Calculated properties

hexagonal NbN (10$\bar{1}$0)/cubic Lu$_{2}$O$_{3}$ (110) stack / r2SCAN+rVV10 (remark: this method failed a lab check: work of separation) / work of separation: 1.42 J/m²
antifluorite Na$_{2}$Te (110)/cubic Ca$_{3}$BiN (110) stack / r2SCAN+rVV10 / work of separation: 0.609 J/m² / shortest distance across: 3.09 Å / interface dipole: 0.875 eV
L12 VRh$_{3}$ (110)/orthorhombic Ca$_{3}$SiO (001) stack / r2SCAN+rVV10 (remark: this method failed a lab check: work of separation) / work of separation: 2.58 J/m²
tetragonal Nb$_{4}$O$_{5}$ (100)/trigonal GaPO$_{4}$ (10$\bar{1}$2) stack / r2SCAN+rVV10 (remark: this method failed a lab check: work of separation) / work of separation: 2.64 J/m²